First-principles data

Formula & Space group & System & Functional & Remark & Smallest-magnitude principal value of the ²⁷Al hyperfine tensor [MHz] & Intermediate-magnitude principal value of the ²⁷Al hyperfine tensor [MHz] & Aluminum-27 A-tensor principal value with the largest magnitude [MHz] \\
\hline
alpha-Al2O3 & R-3c & C on Al's site next to Ca on Al's site, charge -3, spin 1/2, about C1 symmetry, nucleus: Al with 3 O at 1.77 to 1.86 Å and 1 C at 2.04 Å, 2.04 Å from the atom with the most spin & HSE06 & the isotropic part lacks core polarization & 19.1 & 19.8 & 30.7 \\
AlN (aluminum nitride) & - & aluminum-site tin, charge 0, spin 1/2, about Cs symmetry, nucleus: Al with 4 N at 1.88 to 1.91 Å, 3.0 Å from the atom with the most spin, mean of 2 alike & HSE06 & this charge is never the stable one; the isotropic part lacks core polarization & -7.79 & -11.4 & -11.6 \\